formula & case & theory & remark & result \\
\hline
non-crystalline SiO$_{2}$ with 4.1 surface OH groups per square nanometer & reaction O-H* + HfCl4 → O-HfCl3* + HCl at a full inhibitor layer of (tert-butyl)(dimethylamino)dimethylsilane (bound by SiMe2(tBu)(NMe2) + H* → SiC6H15* + C2H7N; 2.1 per nm²), less one molecule per cell,, 10 Pa gas pressure, 1.45 nm² cell & transition-state theory on rev-vdW-DF2//r2SCAN+rVV10 & not checked against measurements; one patch of a glass that a learned potential made; the slab has a lower form; with estimated vibrations & Arrhenius parameter E$_{a}$ for the rate constant from the adsorbed state at 250 °C 0.51 eV; lg(k/s⁻¹) for the reaction starting from the adsorbed state, 250 °C 8.2; log10 of the reverse rate constant in s⁻¹ at 250 °C 11.5; log10 of the reactive sticking coefficient at 250 °C -1.8 \\
clean Ru(0001) & reaction Ru(tmm)(CO)3 → Ru(tmm)(CO)2* + CO* (Ru(tmm)(CO)3 = tricarbonyl(trimethylenemethane)ruthenium) at a full inhibitor layer of pinacolborane (bound by HBpin → BC6H12O2* + ½ H2; 2.5 per nm²), 10 Pa gas pressure, 1.57 nm² cell & transition-state theory on rev-vdW-DF2//r2SCAN+rVV10 & not checked against measurements; from a constrained structure, not a true saddle; the inhibitors move aside, over an unknown barrier; the top may be a constrained point on the way into the layer; with estimated vibrations & lg(k/s⁻¹) for the reaction starting from the adsorbed state, 250 °C -19.0 \\
β-Si3N4(0001) with 6.0 OH and 6.0 NH per nm², carrying the product of O-H* + Ru(cymene)(chd) → O-Ru(cymene)(chd·H)* & H2 adsorbed, 1.50 nm² cell, gas at 10 Pa & transition-state theory on ωB97M-V//r2SCAN+rVV10 & not checked against measurements; the slab has a lower form & log10 of the equilibrium site occupancy (fraction of sites) by the intact molecule at 250 °C, neglecting reactions -7.8 \\
bare Cu(111) & reaction HfCp(NMe2)3 → Hf(C5H5)(NMe2)2* + NMe2* (HfCp(NMe2)3 = (cyclopentadienyl)tris(dimethylamido)hafnium) at a full inhibitor layer of butanoic acid (bound by nPrCOOH → C4H7O2* + ½ H2; 6.1 per nm²), 1.48 nm² cell & r2SCAN+rVV10 & not checked against measurements; a structure isn't fully relaxed; a surface atom is drawn up, over an unknown barrier; from a constrained structure, not a true saddle; its electronic state is in doubt & ΔE‡ relative to the separated reactants 3.26 eV; energy barrier with respect to the adsorbed state 3.81 eV; ΔE$_{TS}$ = E$_{TS}$(with inhibitor) − E$_{TS}$(without inhibitor), best site on each surface 4.03 eV \\